{"formula": "Sn2GeRuS4", "sg": "P1", "xc": "HSEsol", "calculated minimum direct energy gap [eV]": 2.16, "density ρ [g/cm^3]": 5.39, "energy relative to competing phases [meV per atom]": 52}
{"formula": "Ni2TcNb5B6", "sg": "Cm", "case": "(20-1) slab, treated as non-magnetic", "xc": "r²SCAN", "surface energy σ [J m-2]": 3.37}
{"formula": "Pd12O6BrCl11", "sg": "C2", "case": "gap: own, wavelength: 193, period: 100, width: 30, height: 150", "xc": "Meep, on r2SCAN", "WGP ER (λ = 193 nm) [dB]": 16.9, "transmission of the wire grid at 193 nm [%]": 40}
{"formula": "Rb2CdGeTe4", "sg": "I-42m", "xc": "HSE", "net magnetization [Bohr magnetons per atom]": 0.00}
{"formula": "PtS2O8", "sg": "C2/m", "xc": "DD-r2SCANH with spin-orbit coupling", "calculated band gap Eg [eV]": 5.11}
{"formula": "InCdMgCuTe4", "sg": "I-4", "xc": "HSE06 with spin-orbit coupling", "difference between the direct and fundamental band gaps (HSE06+SOC) [eV]": 0.00, "Eg(HSE06) − Eg(HSE06+SOC) [eV]": 0.25}
{"formula": "TaSc2C2N", "sg": "P-3m1", "xc": "r²SCAN", "density ρ [g/cm^3]": 7.37, "energy relative to competing phases [meV per atom]": 13, "cohesive energy (E_coh) [eV atom⁻¹]": 7.25, "density of states at the Fermi level [per eV per atom]": 0.11}
{"formula": "Sc7B8O3", "sg": "P-3m1", "case": "(01-13) slab", "xc": "r²SCAN", "surface energy σ [J m-2]": 2.28}
{"formula": "SnBeP2", "sg": "I-42d", "xc": "r²SCAN", "density ρ [g/cm^3]": 3.96, "energy relative to competing phases [meV per atom]": 5, "cohesive energy (E_coh) [eV atom⁻¹]": 3.75}
{"formula": "AcLaAs2", "sg": "P4/mmm", "case": "temperature: 300", "xc": "Boltzmann equation in PET-MAD, on a structure that the potential relaxed and DFT didn't", "mean LTC at room temperature (phonon Boltzmann equation, machine-learned force field) [W m⁻¹ K⁻¹]": 8.80, "largest principal value of the lattice thermal conductivity tensor at room temperature (machine learning interatomic potential, phonon BTE) [W m⁻¹ K⁻¹]": 8.88, "smallest principal value of the MLIP-based BTE lattice thermal conductivity tensor at room temperature [W m⁻¹ K⁻¹]": 8.62, "anisotropy factor κ_lat(max)/κ_lat(min) at room temperature from the BTE with MLIP force constants": 1.03, "average lattice thermal conductivity without isotope scattering at room temperature from the Boltzmann transport equation with a machine-learned interatomic potential [W m⁻¹ K⁻¹]": 8.80, "mode-averaged relative phonon linewidth ⟨Γ/ω⟩ (MLFF + BTE, 300 K) [%]": 0.90}
{"formula": "WAl2O6", "sg": "P42/mnm", "xc": "r2SCAN+U", "net magnetization [Bohr magnetons per atom]": 0.00}
{"formula": "NiTcSc2", "sg": "Fm-3m", "case": "(210) slab, treated as non-magnetic", "xc": "r2SCAN+rVV10", "workfunction [eV]": 3.44}